r2SCAN meta-GGA run on MnP-type PtGe (Pnma), (101) surface finished: surface energy = 1.16 J m-2
AMSET (on HSE06's bands) run on RbNbS2 (P-6m2), wavelength: 850, thickness: 1500, diameter: 20, bias: 2, gap: HSE06, bands: hse06 finished: electron mobility in the photodiode = 99.6 cm2/V·s, mobility μ_p of holes in the photodiode material = 124.6 cm2/V·s
r²SCAN+rVV10 run on trirutile-type Bi2MgO6 finished: net magnetization = 0.00 μB/atom
r2SCAN meta-GGA run on LiAlW7Si13N28 (R3) finished: ρ = 6.35 g cm⁻³, energy relative to competing phases = 29 meV atom⁻¹, cohesion energy = 6.21 eV per atom
DFT (PBEsol) run on CuBe2BS4 (Pmn21) finished: compression modulus = 110 GPa
r2SCAN meta-GGA run on Sc2HfB4O(0001) surface (R-3m) finished: workfunction = 4.18 eV
Meep, on r²SCAN with the gap of HSE06 run on Pb2HfTiO6 (R3) finished: efficiency η of a metalens zone (λ = 532 nm) = 40 %
r2SCAN meta-GGA run on Be3N (P-3m1) finished: ρ = 2.00 g cm⁻³, cohesion energy = 4.32 eV per atom, Fermi-level density of states = 0.166 per eV per atom
HSE06 hybrid DFT run on MgAl3SiP5 (C222) finished: computed direct gap E_g^dir = 2.13 eV
DD-r²SCANH with spin-orbit coupling run on Y2Ni2O7 (Fd-3m) finished: lowest direct band-to-band transition energy minus band gap in DD-r2SCANH = 0.06 eV
r²SCAN+U run on Nb3V5O20 (P4) finished: ρ = 3.92 g cm⁻³, energy relative to competing phases = 16 meV atom⁻¹
TASK run on BaCdOS (P63mc) finished: computed min. direct gap minus E_g (TASK mGGA) = 0.04 eV
r2SCAN meta-GGA run on BaSrScTaO6 (F-43m) finished: volume per atom = 13.6 Å3/atom
r²SCAN+rVV10 run on Pt2CuSn2 (P-3m1) finished: compression modulus = 138 GPa
r2SCAN meta-GGA run on Ti5C4H (I4/m) finished: net magnetization = 0.00 μB/atom
r2SCAN meta-GGA run on Pd8Ge (Cmmm) finished: volume per atom = 15.4 Å3/atom
r2SCAN meta-GGA run on W5B4C3 (R3m) finished: ρ = 14.13 g cm⁻³, energy relative to competing phases = 71 meV atom⁻¹, cohesion energy = 7.50 eV per atom, Fermi-level density of states = 0.15 per eV per atom
Boltzmann equation in PET-MAD, on a structure that the potential relaxed and DFT didn't run on Cu3TaTe3S (R3m), temperature: 300 finished: average κ_L at room temperature (MLIP, BTE) = 4.96 W m⁻¹ K⁻¹, lattice contribution to the thermal conductivity at room temperature, maximum over all directions (Boltzmann transport, machine-learnt potential) = 5.03 W m⁻¹ K⁻¹, lattice thermal conductivity along the least conductive direction at room temperature (BTE, machine-learned potential) = 4.93 W m⁻¹ K⁻¹, κ_L anisotropy (max/min) at room temperature from the phonon BTE with an ML potential = 1.02, orientation-averaged phonon thermal conductivity at room temperature excluding phonon-isotope scattering (BTE with MLIP force constants) = 5.04 W m⁻¹ K⁻¹, mean frequency-normalised phonon linewidth at room temperature from MLIP-based Boltzmann transport = 2.10 %
HSE06 hybrid DFT run on MgZn3Sb4 (P21) finished: computed direct gap E_g^dir = 0.94 eV
r2SCAN meta-GGA run on CdZnSeS (R3m) finished: maximum directional lattice thermal conductivity at room temperature from the Boltzmann transport equation with r2SCAN = 5.76 W m⁻¹ K⁻¹
r2SCAN meta-GGA run on cubic perovskite SrFeO3 (Pm-3m) finished: enthalpy of formation = -2.28 eV per atom
strained cells' stresses (r²SCAN) run on wurtzite GaP (P63mc), temperature: 900, bands: hse06, carriers: electrons, doping: 19 finished: longitudinal elastic constant supplied to AMSET = 164 GPa
DFT (PBEsol) run on BaBiSb (P-6m2) finished: ρ = 7.19 g cm⁻³, energy relative to competing phases = 87 meV atom⁻¹, Fermi-level density of states = 0.51 per eV per atom
r2SCAN meta-GGA run on MnAlSi (I4mm), (110) surface, no spin finished: workfunction = 4.30 eV